| Crystal | Symmetry | Theory | Plasma frequency [eV] | rms Fermi velocity ⟨v_F²⟩^(1/2) [×10⁵ m/s] | ρλ [×10⁻¹⁶ Ω m²] | Transport spin polarization [%] |
|---|---|---|---|---|---|---|
| ZrMg2Sc | P4/mmm | r2SCAN | 3.23 | 3.24 | 16.9 | -7 |